[HSE06] ZrTi2Pt2NiGe3 in P1, P1 order with 50% unlike pairs: ΔHf = -0.97 eV/atom
[HSE06] VGeO4 in I-4: ΔHf = -2.08 eV/atom